With PBE0-D3(BJ), we obtain for the gas-phase reaction AsH2(SMe) → AsH2 + SMe a r(As-S), leaving ligand, reactant geometry of 2.226 Å, a total Wiberg-Mayer bond order to the leaving ligand of 1.01, a k_rel (relaxed force constant) of the bond undergoing dissociation of 205 N/m, a Bader fragment charge of the leaving ligand before dissociation of -0.29 e and an unrelaxed electronic dissociation energy of 256 kJ mol⁻¹.
Calculations on the gas-phase reaction AsCl2(SMe) → AsCl2 + SMe with PBE0-D3(BJ) yield a r(As-S), leaving ligand, reactant geometry of 2.209 Å, a total Wiberg-Mayer bond order to the leaving ligand of 1.05, a k_rel (relaxed force constant) of the bond undergoing dissociation of 202 N/m, a Bader fragment charge of the leaving ligand before dissociation of -0.22 e and an unrelaxed electronic dissociation energy of 254 kJ mol⁻¹.